At the LDA level, a neutral vacancy on the vanadium sublattice in VCr4Al (F-43m) (supercell of 24 atoms) shows a density of states within about 0.4 eV of the Fermi level of 0.838 states/eV per atom.
At the r2SCAN+rVV10 level, ordered W0.5Mo0.5Se0.5Te1.5 (Pmm2) shows a computed widest gap near the Fermi level of 0.847 eV and a computed gap between filled and empty levels of 0.847 eV.
At the PBEsol level, the (001) face of LuBiO4 (P2/c) (8.1 Å thin film) shows a computed band gap of 0.95 eV.
According to PBEsol, SrCaMgP2 (Cmc21) has a bulk modulus of 48 GPa.
According to PBEsol+DMFT, a neutral O vacancy (site 3 of 4) in CuZn2P2O8 (P-1) (26-atom cell) has a largest lasting moment of a d shell in the paramagnet of 0.741 μB and a largest instantaneous moment of a d shell of 0.947 μB.
At the GAM level, a two-dimensional crystal of V2CrS6 (C2/m) (1-layer-thick film) shows a density of states within about 0.2 eV of the Fermi level of 0.502 states/eV per atom, a spin polarisation near the Fermi level of 88.27 % and a largest spin moment on one atom of 2.822 μB.
According to r2SCAN, a neutral Zn vacancy (site 1 of 3) in Y2Au4Zn5 (Fmmm) (33-atom cell, from the pure elements) has a defect formation energy of 1.11 eV.
At the r2SCAN+D3(BJ) level, arsenic on the selenium site (site 3 of 3) in ordered GeS0.5Se1.5 (Cm) (5.56% As-doped) shows a lattice constant a of 10.97 Å, a lattice constant b of 6.064 Å, a lattice constant c of 6.094 Å, a mean distance from the doped site to its 2 nearest neighbours of 2.431 Å and a change in volume per atom of -0.456 %.
According to mTASK, the (001) face of RhSbS (P213) (6.0 Å thin film) has a computed band gap of 0.73 eV.
According to r2SCAN+D3(BJ), InBi2Te4 (R-3m) has a lattice constant a of 4.374 Å, a lattice constant c of 42.06 Å, a density of 7.457 g/cm³, a mean distance to the nearest neighbour of 3.072 Å and a mean spacing of the layers of 14.02 Å.
At the mTASK level, neutral scandium on the palladium site (site 3 of 3) in Ba2ScPd4Sn3 (P-4m2) (supercell of 30 atoms) shows a density of states within about 0.4 eV of the Fermi level of 0.503 states/eV per atom.
At the r2SCAN+rVV10 level, the (0001) face of Rh7Co2 (P-31m) (12.8 Å thin film) (remark: not the ground state) shows a work function of 5.10 eV.